[r2SCAN-L] PdRhSe3 in R-3, Nb substituting for Rh, 1 in 6 (remark: doubtful: it includes the strain energy of another functional's geometry): energy of substitution = -0.8 eV
[r2SCAN meta-GGA] barium zinc oxide (Ba₂ZnO₃) in C2/c, germanium incorporated on the zinc sublattice, 1 in 4: energy of substitution = 1.1 eV
[PET-OMat-S (machine-learned potential)] SrCO3 in Imm2, Si substituting for C, 1 in 8: energy of substitution = -1.5 eV
[r2SCAN meta-GGA] intermetallic Cs₂Rb₂HgBi₂ in R-3m, tin incorporated on the bismuth sublattice, 1 in 8: energy of substitution = 1.2 eV
[MACE-MPA-0 (machine-learned potential)] In₇AlP₂Sb₆ in Pm, selenium incorporated on the phosphorus sublattice (next to 4 In), 1 in 4: energy of substitution = -0.5 eV
[r2SCAN meta-GGA] intermetallic IrPt₄Pd₃ in C2/m, zinc incorporated on the palladium sublattice (next to 4 Pd and 8 Pt), 1 in 12: energy of substitution = -1.4 eV
[PET-OMat-S (machine-learned potential)] CoFe in P-6m2, Al substituting for Fe, 1 in 18 (remark: doubtful: the cells may differ in a second way, such as a distortion that only some of them made, so their differences needn't come from the stated change): energy of substitution = -1.4 eV
[PET-OMat-S (machine-learned potential)] L12-ordered Au₃Cu, antimony incorporated on the gold sublattice, 1 in 24: energy of substitution = 0.4 eV
[BEEF-vdW] intermetallic Co₂NiAg in P4/mmm, palladium incorporated on the nickel sublattice, 1 in 8 (remark: doubtful: it includes the strain energy of another functional's geometry): energy of substitution = -0.1 eV
[r2SCAN meta-GGA] strontium platinum boride (SrPt₂B) in P3₂12, carbon incorporated on the boron sublattice, 1 in 9: energy of substitution = 1.5 eV
[SevenNet-0 (machine-learned potential)] magnesium cadmium zinc telluride (Mg₃Cd₂ZnTe₆) in P-4m2, bismuth incorporated on the tellurium sublattice (site 2 of 3), 1 in 24: energy of substitution = 1.4 eV
[DFT-LDA] Ca₄O₃F₂ in C2/m, chlorine incorporated on the oxygen sublattice (6-fold site), 1 in 9 (remark: doubtful: it includes the strain energy of another functional's geometry): energy of substitution = 3.9 eV
[rev-vdW-DF2] Hf₃Zr₃CN₃ in Cm, bismuth incorporated on the hafnium sublattice (next to 3 N), 1 in 9 (remark: doubtful: it includes the strain energy of another functional's geometry): energy of substitution = 2.3 eV
[DFT (PBEsol)] YPd5Si in P4/mmm, Ni substituting for Pd (12-fold site), 1 in 20: energy of substitution = 1.1 eV
[HSE06 hybrid DFT] HfTi₂GeO₈ in Pmm2, fluorine incorporated on the oxygen sublattice (site 6 of 8), 1 in 32 (remark: doubtful: it includes the strain energy of another functional's geometry): energy of substitution = 0.0 eV
[HSE06+D3(BJ)] Sn5S9Se in P3m1, In substituting for Sn (site 5 of 5), 1 in 15 (remark: doubtful: the run may have ended in a false, metastable or unconverged electronic or spin state): energy of substitution = 1.1 eV
[DFT-LDA] Mo₂SSe₂Te in Cm, arsenic incorporated on the tellurium sublattice (site 2 of 2), 1 in 4 (remark: doubtful: it includes the strain energy of another functional's geometry): energy of substitution = 0.6 eV
[r2SCAN meta-GGA] Ta2NbV2N5 in P3m1, Ti substituting for V (site 1 of 2), 1 in 8: energy of substitution = -0.8 eV
[r2SCAN+D3(BJ)-ATM+SOC] intermetallic YRhPdIn in F-43m, gold incorporated on the rhodium sublattice, 1 in 8 (remark: doubtful: it includes the strain energy of another functional's geometry): energy of substitution = 0.0 eV
[DFT (PBEsol)] intermetallic Pt₃Al in P4/mbm, sodium incorporated on the aluminum sublattice, 1 in 8: energy of substitution = 2.9 eV
[rev-vdW-DF2] AlB₂P₃ in P6₃mc, gallium incorporated on the boron sublattice (site 2 of 2), 1 in 16 (remark: doubtful: it includes the strain energy of another functional's geometry): energy of substitution = 0.4 eV
[AM05] intermetallic V₃Co in Pm-3n, antimony incorporated on the cobalt sublattice, 1 in 8 (remark: doubtful: it includes the strain energy of another functional's geometry): energy of substitution = 0.9 eV
[r2SCAN+D3(BJ)-ATM] selenium monosulfide in P2₁2₁2₁, nitrogen incorporated on the sulfur sublattice (site 2 of 2), 1 in 16 (remark: doubtful: it includes the strain energy of another functional's geometry): energy of substitution = 2.5 eV
[DFT-LDA] wurtz-stannite MgCu₂SiS₄, gallium incorporated on the magnesium sublattice, 1 in 4 (remark: doubtful: it includes the strain energy of another functional's geometry): energy of substitution = 2.3 eV
[DFT (PBEsol)] Bi₂Si₃O₉ in P6₃/m, lutetium incorporated on the bismuth sublattice, 1 in 4: energy of substitution = -5.3 eV
[MACE-MPA-0 (machine-learned potential)] fluorite-type PtSn2 in Fm-3m, Co substituting for Pt, 1 in 8: energy of substitution = 1.1 eV
[HSE06 hybrid DFT] Ti₅Nb₃CN₇ in Cm, bismuth incorporated on the titanium sublattice (site 3 of 4), 1 in 10 (remark: doubtful: it includes the strain energy of another functional's geometry): energy of substitution = 8.7 eV
[r2SCAN meta-GGA] boron monoselenide, gallium incorporated on the boron sublattice in a sheet, 1 in 32: energy of substitution = 0.2 eV
[r2SCAN meta-GGA] cesium potassium sodium telluride (CsKNa₂Te₂) in C2/m, mercury incorporated on the sodium sublattice, 1 in 8: energy of substitution = 1.9 eV
[r2SCAN meta-GGA] Cd₃ZnS₃Te in R3m, chlorine incorporated on the tellurium sublattice, 1 in 4: energy of substitution = 0.0 eV
[DFT (PBEsol)] niobium diboride in P-3m1, selenium incorporated on the boron sublattice, 1 in 36: energy of substitution = 7.5 eV
[MACE-MPA-0 (machine-learned potential)] barium lead hafnium oxide (BaPbHf₂O₆) in Amm2, indium incorporated on the hafnium sublattice, 1 in 6: energy of substitution = 7.0 eV